Simulation summary

* aqueous-phase HfF3-OHf(OH)3, before any attack on the bond shown by the dash: ωB97M-V/SMD//B3LYP-D4 Hf(central)–O(leaving) Wiberg index 1.01, intrinsic atomic orbital (IAO) charge on the Hf center 2.06 e, intrinsic atomic orbital (IAO) charge of the departing oxygen -0.85 e, highest occupied MO energy -11.268 eV, energy of the lowest unoccupied molecular orbital (which may be diffuse) 0.466 eV
* first transition state in the aqueous cleavage of the Hf-O bond of Hf(OH)3-OHf(OH)3 (a cluster model of HfO2) by oxalic acid, 3 further explicit waters, etchant at 1 mol/L, a path on which the metal first binds the new group; at this point: Hf-O forms: ωB97M-V/SMD//B3LYP-D4 Hf(central)–O(leaving) Wiberg index 0.53, Wiberg bond order of the Hf–O bond being formed 0.05